Simulation summary

Formula, Symmetry, Theory, Remark, Result
Cs2TeI6, Fm-3m, r2SCAN+rVV10, -, mean electron mass 0.29 electron masses
La₃TlN, No. 221, "phonons alone in r2SCAN, at 300 K", -, mean free path of electrons at 300 K 6.5 nm
KHg2-type SrAl₂, -, "phonons alone in PBEsol, at 300 K", -, mean free path of electrons at 300 K 15.3 nm
Cs₄BaI₆, No. 139, r2SCAN+rVV10, without LO-TO splitting, top optical phonon 96 cm⁻¹